r2SCAN+rVV10 predicts that a freestanding (001)-oriented Hf<sub>0.5</sub>Zr<sub>0.5</sub>O<sub>2</sub> thin film 8 cation layers thick, cut from the ferroelectric orthorhombic Pca2_1 phase (polar axis c, Hf and Zr in alternate planes, 1×2 cell, with 1 × (O²⁻ added on the positive face and O²⁻ taken off on the negative face) per 53 Å² cell) (remark: not checked against measurements) has an interlayer relaxation between cation layers 3 and 4 relative to the bulk (numbered from the positive polar surface) of -1.0 %, an interlayer relaxation between cation layers 5 and 6 relative to the bulk (numbered from the positive polar surface) of 0.0 % and an interlayer relaxation between cation layers 6 and 7 relative to the bulk (numbered from the positive polar surface) of 0.6 %.